First-principles data

tetragonal ReGe₂ (I4/mmm, No. 139) by DFT (PBE) -> density of states N(E) averaged over approximately EF ± 0.2 eV 0.543 states/eV per atom, average vF 5.664 10⁵ m/s, Voigt–Reuss–Hill shear modulus 86.05 GPa, isotropic Young's modulus in the Voigt–Reuss–Hill (VRH) scheme 219.9 GPa, energy difference ΔE with respect to the C2/m phase 207.1 meV/atom, Poisson's ratio from the Hill-averaged bulk and shear moduli 0.278
trigonal BaSiSb₂ (P3m1, No. 156) by DFT (PBEsol) -> density of states N(E) averaged over approximately EF ± 0.2 eV 0.857 states/eV per atom, average vF 3.417 10⁵ m/s